formula  space group  case  functional  remark  result
NbWTe4  Cm  -  rVV10  -  bulk modulus B_0 47 GPa
Cd3Pd3Zn2 intermetallic  Immm  -  r2SCAN  -  electronic DOS in a window of about ±0.4 eV centered on the Fermi energy 0.265 states/eV per atom; frequency of the highest optical mode at Γ in the computed cell 186.6 1/cm
CaIrAg intermetallic  Imma  -  vdW-DF-cx  doubtful: it includes the strain energy of another functional's geometry  formation energy -0.25 eV atom⁻¹
titanium germanide (TiGe)  Immm  -  HSE06  -  calculated band gap E_g 0.00 eV
NaSr2AcTe2Se2  P2/m  +3% uniaxial strain along [010], other dimensions held  r2SCAN  -  mean NN distance 3.215 Å; min. Se–1NN distance 3.196 Å; distance from Se to its farthest first-shell neighbor 3.380 Å
Rh2Sb  Fm-3m  -  BEEF-vdW  -  formation energy -0.32 eV atom⁻¹
calcium zinc oxide (Ca4ZnO5)  I4  -  HISS  -  volume per atom 12.9 Å3/atom
InAsS4  I-4  -  PBEsol  -  volume per atom 25.1 Å3/atom
MgScIrRh intermetallic  F-43m  -  HSE06  -  volume per atom 15.6 Å3/atom
Zn4S3Te  R3m  -4.5% axial strain along [0001] at fixed cross-section  PBEsol  -  softest optical mode frequency at q = 0 (negative if unstable) 34.30 1/cm
MnCoNi4 intermetallic  Pmm2  -  MEAM (force field)  -  softest optical mode frequency at q = 0 (negative if unstable) 108.3 1/cm
Cd3Zn2STe4  R3m  -  N12  -  directionally averaged hole effective mass (harmonic mean) 0.204 m_e
Mg2RuGa3  R-3m  -  SevenNet-l3i5 (machine-learned potential)  -  bulk modulus B_0 99 GPa
YK2BiSeS3  Pm  -  PBEsol  without LO-TO splitting  highest-frequency Γ mode without LO–TO splitting 249 1/cm
B2 PdCu  Pm-3m  -  r2SCAN  -  electronic DOS in a window of about ±0.2 eV centered on the Fermi energy 0.819 states/eV per atom; mean Fermi velocity ⟨v_F⟩ 3.448 10⁵ m/s
Mg2HgZn3Se6  P3m1  -  PBEsol  -  directionally averaged hole effective mass (harmonic mean) 0.238 m_e; Hill-averaged shear modulus G_H 19.49 GPa; Young's modulus E in the Hill approximation 52.33 GPa; elastic constant C11 81.75 GPa; elastic constant C12 43.31 GPa
yttrium scandium gallium nitride (YSc6GaN8)  Cmmm  -  rev-vdW-DF2  -  calculated minimum vertical band gap 0.250 eV
ScRhPdCu  Pmmm  -  r2SCAN+D3(BJ)-ATM  -  volume per atom 14.5 Å3/atom
HfTa2Cu  P4/mmm  -  PBEsol  -  electronic DOS in a window of about ±0.4 eV centered on the Fermi energy 0.943 states/eV per atom; frequency of the highest optical mode at Γ in the computed cell 197.9 1/cm
Ru6Ge2Si  P-6  -  LDA  -  volume per atom 13.6 Å3/atom
potassium rubidium palladium oxide (KRb3Pd2O4)  Cm  -  SevenNet-l3i5+D3(BJ) (machine-learned potential)  -  Hill-averaged shear modulus G_H 21.65 GPa; Young's modulus E in the Hill approximation 57.33 GPa; frequency of the highest optical mode at Γ in the computed cell 481.9 1/cm; ΔH_mix relative to Rb2PdO2 (Immm) and K2PdO2 (Immm) 4.664 meV/atom; Poisson's ratio from the Hill-averaged bulk and shear moduli 0.324; polycrystalline longitudinal elastic wave velocity v_l 3.949 km/s
cesium potassium palladium carbide (CsKPdC2)  P3m1  -  vdW-DF-C09  -  CBM effective mass 0.49 m_e
D022 VNi3  -  +0.8% strain applied along the [001] axis  WC  -  electronic DOS in a window of about ±0.2 eV centered on the Fermi energy 0.677 states/eV per atom; mean Fermi velocity ⟨v_F⟩ 2.712 10⁵ m/s
Rh2Sn3Pb intermetallic  Fmm2  pressure: 6 GPa  PET-MAD-S 1.6 (machine-learned potential)  -  softest optical mode frequency at q = 0 (negative if unstable) 85.43 1/cm
RbPdO6Br  P312  -  PBEsol+DMFT  -  calculated band gap E_g 2.62 eV
barium strontium tungsten oxide (Ba2SrWO6)  C2/m  -  SCAN+rVV10  -  formation energy -3.08 eV atom⁻¹
Cu2HgSiSe3S  Cm  -  GAM  -  calculated band gap E_g 0.17 eV
barium calcium telluride (Ba2CaTe3)  P-3m1  -  N12  -  CBM effective mass 0.36 m_e
indium lead fluoride (In2PbF4)  I4/mmm  -  HSEsol+SOC  -  calculated band gap E_g 1.78 eV
lanthanum gold oxide (LaAuO2)  R-3m  -  N12  -  softest optical mode frequency at q = 0 (negative if unstable) 83.45 1/cm
cesium scandium sulfide (CsScS2)  P63/mmc  -  DD-r2SCANH  -  calculated minimum vertical band gap 4.169 eV
Sc2GeTe  P63/mmc  -  LDA  -  electronic DOS in a window of about ±0.2 eV centered on the Fermi energy 0.232 states/eV per atom